RPBE//r2SCAN+rVV10 gives the removal of one surface atom as CuI(g) on Cu(111) + 6.1 I/nm² (adsorbed on the bare surface) (lateral cell area of 0.66 nm²) (remark: not checked against measurements; an upper bound) a removal energy (at the easiest site found, with any ligands taken from the surface) of 2.62 eV. rev-vdW-DF2//r2SCAN+rVV10 gives the removal of one surface atom as SiF3(g) on monolayer H-terminated Si(110) (one H per top Si atom) after adsorbing 3.2 HF molecules per nm² (lateral cell area of 1.25 nm²) (remark: not checked against measurements; a rebuilt layer, which a real surface needn't reach; an upper bound) a removal energy (at the easiest site found, with any ligands taken from the surface) of 2.95 eV. rev-vdW-DF2//r2SCAN+rVV10 predicts that the removal of one surface atom as AlF3(g) on initially bare (0001) surface of α-Al2O3 after O → 2 F exchange at 10.2 O sites per nm² (lateral cell area of 1.37 nm²) (remark: not checked against measurements; a rebuilt layer, which a real surface needn't reach; an upper bound) has a removal energy (at the easiest site found, with any ligands taken from the surface) of 2.37 eV. rev-vdW-DF2//r2SCAN+rVV10 gives the removal of one surface atom as SiF(g) on Si0.5Ge0.5(100)-2×1 with one Cl per dimer atom, post-replacement of 1.6 Cl/nm² with F (lateral cell area of 1.23 nm²) (remark: not checked against measurements; an upper bound; one random arrangement of the alloy) a removal energy (at the easiest site found, with any ligands taken from the surface) of 4.88 eV. RPBE//r2SCAN+rVV10 gives the removal of one surface atom as H2O(g) on restructured clean m-HfO2(001) after adsorption of 11.4 HCl molecules per nm² (lateral cell area of 1.05 nm²) (remark: not checked against measurements; a rebuilt layer, which a real surface needn't reach; an upper bound) a removal energy (at the easiest site found, with any ligands taken from the surface) of 0.78 eV. rev-vdW-DF2//r2SCAN+rVV10 gives the removal of one surface atom as GeCl(g) on Ge(100) slab with HCl uptake of 0.8 molecules per square nanometre, built from the bare p(2×2) surface with buckled dimers (lateral cell area of 1.28 nm²) (remark: not checked against measurements; an upper bound) a removal energy (at the easiest site found, with any ligands taken from the surface) of 3.92 eV. r2SCAN+rVV10 gives the removal of one surface atom as SiF(g) on 4H-SiC(0001), with one H on each top Si atom, after replacing 6.1 H per nm² by F (lateral cell area of 0.98 nm²) (remark: not checked against measurements; an upper bound; on the hexagonally stacked one of this polytype's two terraces) a removal energy (at the easiest site found, with any ligands taken from the surface) of 9.66 eV. RPBE//r2SCAN+rVV10 predicts that the removal of one surface atom as RuO2F2(g) on (0001) surface of ruthenium with a quarter monolayer of oxygen in a (2×2) array of hcp hollows, following uptake of 11.9 fluorine atoms per square nanometer (lateral cell area of 1.01 nm²) (remark: not checked against measurements; a rebuilt layer, which a real surface needn't reach; an upper bound) has a removal energy (at the easiest site found, with any ligands taken from the surface) of 3.67 eV. HSE06//r2SCAN+rVV10 predicts that the removal of one surface atom as GaCl(g) on initially clean GaAs(110) after adsorption of 3.0 Cl atoms per nm² (lateral cell area of 1.35 nm²) (remark: not checked against measurements; a rebuilt layer, which a real surface needn't reach; an upper bound) has a removal energy (at the easiest site found, with any ligands taken from the surface) of 2.59 eV. RPBE//r2SCAN+rVV10 gives the removal of one surface atom as InF3(g) on rearranged configuration of a-InGaZnO4 with surface OH after HF adsorption at 5.2 molecules/nm² (lateral cell area of 1.16 nm²) (remark: not checked against measurements; a rebuilt layer, which a real surface needn't reach; an upper bound; one patch of a glass that a learned potential made) a removal energy (at the easiest site found, with any ligands taken from the surface) of 2.34 eV. rev-vdW-DF2//r2SCAN+rVV10 gives the removal of one surface atom as ZnF2(g) on pre-fluorinated wurtzite ZnO(10-10) (rearranged, F-bearing) that has lost 4.5 O/nm² and gained 2 F in place of each lost atom (lateral cell area of 1.34 nm²) (remark: not checked against measurements; a rebuilt layer, which a real surface needn't reach; an upper bound) a removal energy (at the easiest site found, with any ligands taken from the surface) of 2.81 eV. rev-vdW-DF2//r2SCAN+rVV10 gives the removal of one surface atom as Ru(g) on initially bare RuAl(110), after adsorbing 12.0 N per nm² (1.00 nm² cell) (remark: not checked against measurements; a rebuilt layer, which a real surface needn't reach; an upper bound; r2SCAN+rVV10's magnetism here may be an artefact) a removal energy (at the easiest site found, with any ligands taken from the surface) of 7.70 eV. RPBE//r2SCAN+rVV10 gives the removal of one surface atom as IrCl(g) on Ir(111) + 7.9 Cl/nm² (adsorbed on the bare surface) (lateral cell area of 0.76 nm²) (remark: not checked against measurements; an upper bound) a removal energy (at the easiest site found, with any ligands taken from the surface) of 5.09 eV. RPBE//r2SCAN+rVV10 gives the removal of one surface atom as AlH3(g) on Al(111) + 21.8 H/nm² (adsorbed on the bare surface) (lateral cell area of 0.83 nm²) (remark: not checked against measurements; a rebuilt layer, which a real surface needn't reach; an upper bound) a removal energy (at the easiest site found, with any ligands taken from the surface) of 1.41 eV. HSE06//r2SCAN+rVV10 gives the removal of one surface atom as TiF4(g) on surface formed by adsorbing HF on bare rutile TiO2(110) at an areal density of 3.5 nm⁻² (lateral cell area of 1.15 nm²) (remark: not checked against measurements; a rebuilt layer, which a real surface needn't reach; an upper bound; sensitive to the slab's thickness) a removal energy (at the easiest site found, with any ligands taken from the surface) of 3.95 eV. RPBE//r2SCAN+rVV10 predicts that the removal of one surface atom as SiF4(g) on β-Si3N4(0001) precovered with 6.0 F nm⁻² and 6.0 NH nm⁻², with a further 2.7 HF nm⁻² adsorbed (lateral cell area of 1.50 nm²) (remark: not checked against measurements; a rebuilt layer, which a real surface needn't reach; an upper bound) has a removal energy (at the easiest site found, with any ligands taken from the surface) of -1.07 eV. RPBE//r2SCAN+rVV10 gives the removal of one surface atom as CO2(g) on clean C(100)-(2×1) surface of diamond, with symmetric dimers, after uptake of 4.0 O atoms/nm² (lateral cell area of 1.01 nm²) (remark: not checked against measurements; a rebuilt layer, which a real surface needn't reach; an upper bound; its electronic state is in doubt; r2SCAN+rVV10's magnetism here may be an artefact) a removal energy (at the easiest site found, with any ligands taken from the surface) of 0.79 eV. rev-vdW-DF2//r2SCAN+rVV10 predicts that the removal of one surface atom as GaCl3(g) on (010) surface of β-Ga2O3, hydroxylated with 5.8 terminal and 5.8 bridging OH groups per nm², following adsorption of 2.9 HCl per nm² (lateral cell area of 1.37 nm²) (remark: not checked against measurements; an upper bound) has a removal energy (at the easiest site found, with any ligands taken from the surface) of 3.13 eV. HSE06//r2SCAN+rVV10 gives the removal of one surface atom as AlF3(g) on AlN(10-10), with one F on each top Al and one H on each top N, after adsorbing 1.1 HF per nm² (lateral cell area of 0.93 nm²) (remark: not checked against measurements; an upper bound) a removal energy (at the easiest site found, with any ligands taken from the surface) of 3.65 eV.